tetragonal SrMnSO2 (No. 123) by PBE (remark: not the ground state) -> magnetic moment 0.7 μB/atom
tetragonal Na5CoSO2 (No. 123) by PBE+U -> magnetic moment 0.2 μB/atom
tetragonal strontium copper tellurate (No. 139), constrained to the Ba2CuTeO6 lattice by PBEsol (remark: doubtful: the run may have ended in a false, metastable or unconverged electronic or spin state) -> magnetic moment 0.0 μB/atom
triclinic Sr5Cr2V3O14 (No. 1) by PBE+U -> magnetic moment 0.4 μB/atom
monoclinic CoAu2AgSn4 (No. 10) by PBEsol -> magnetic moment 0.0 μB/atom
tetragonal MnFe6Pt (No. 123), [110] axis strained by +1%, remaining dimensions unchanged by PBEsol -> magnetic moment 2.2 μB/atom
cubic manganese(II) telluride (No. 225), at a pressure of 3 GPa by LDA -> magnetic moment 1.9 μB/atom
tetragonal Pb2BiVO6 (No. 123), at a pressure of 12 GPa by rev-vdW-DF2 (remark: not the ground state) -> magnetic moment 0.1 μB/atom